Simulation summary

Task: estimate the HSE12s result for In3 Ni3 Rh3 Sc1 Y2 (No. 44) (+1% isotropic strain within the (010) plane).
Answer: calculated band-gap energy 0.0 eV